formula, theory, remark, interfacial work of separation [J m⁻²]
I-43d Y2C3(110) on I-42d CuInSe2(110), r²SCAN+rVV10, this method failed a lab check: work of separation, 2.02